As1 Cd2 P3 Si2 [C2] | PBEsol | volume 21.5 Å³/atom
C1 N1 Nb1 Ti1 [P2₁/m] | OFR2 | energy of formation -1.28 eV/atom
Be2 S1 Se1 [P4̄m2], at 4.5 GPa | PBEsol on HSE06 bands with spin–orbit coupling (remark: doubtful) | electron mobility at 300 K (mean over directions) 896.0 cm²/(V s) | electron mobility at 300 K (in the basal plane) 759.9 cm²/(V s) | electron mobility at 300 K (along c) 1168 cm²/(V s) | hole mobility at 300 K (mean over directions) 334.6 cm²/(V s) | hole mobility at 300 K (in the basal plane) 355.8 cm²/(V s) | hole mobility at 300 K (along c) 292.2 cm²/(V s)
Au1 In1 Zr1 [F4̄3m] | PBEsol | energy of formation -0.53 eV/atom